Calculated properties

Q: What does DFT (PBEsol) give for Er3Fe2Si3 (Cmcm)?
A: The average volume per atom is 17.1 Å3/atom.